Simulation summary

rhombohedral strontium disilicide (SrSi2) (R-3m), (11-20) surface, d_slab = 5.8 Å | PW91 (remark: doubtful) | work function 2.1 eV
cubic MnAu2Al (Fm-3m), (110) surface, d_slab = 6.8 Å | DFT (PBE) | work function 4.5 eV
TiSnS2Se2, Bi substitutional on Sn in a sheet, with 16.7% bismuth | DFT (PBEsol) (remark: doubtful) | work function 5.7 eV
tetragonal TiCd (P4/nmm), (100) surface, d_slab = 8.6 Å | DFT (PBEsol) | work function 3.9 eV